Calculated properties

hydroxylated m-HfO$_{2}$($\bar{1}$11) with terminal and bridging OH coverages of 2.3 and 2.3 nm⁻², Mo atom (in MoO2; bonded to 2 O, and to 3 O of the surface) of the adsorbed product of the step O-H* + O-MoO2Cl* → (O)2MoO2* + HCl (earlier: MoO2Cl2 binds at O-H and loses Cl as HCl), coverage = 0.76/nm2
functional: HSE06 ΔSCF on r²SCAN+rVV10 geometries
remark: not checked against measurements; the product may have lower forms; less sure for a transition metal in a compound
core-level Mo 3d5/2 binding-energy shift (relative to Mo bonded to 2 O and 2 Cl in gaseous MoO2Cl2): -2.51 eV

amorphous Al$_{2}$O$_{3}$ with a surface OH density of 7.2 nm⁻², Mo atom (in a molecule with no bond to the surface; bonded to 12 C) of intact adsorbed Mo(C6H6)2, coverage = 0.90/nm2
functional: HSE06 ΔSCF on r²SCAN+rVV10 geometries
remark: not checked against measurements; one small patch, and a learned potential made the glass; the surface is metastable, as it has a lower form; less sure for a transition metal in a compound
core-level Mo 3d5/2 binding-energy shift (relative to Mo bonded to 12 C in gaseous Mo(C6H6)2): -0.52 eV